Simulation summary

MoSi2-type Au2Al, Co at the Al position, sublattice concentration 1/9; PBEsol; substitution energy 1.67 eV
V2SiO5 (space group I41/amd), Zr substituting for V, 1 in 8; HSE06 (remark: doubtful: it includes the strain energy of another functional's geometry); substitution energy -1.14 eV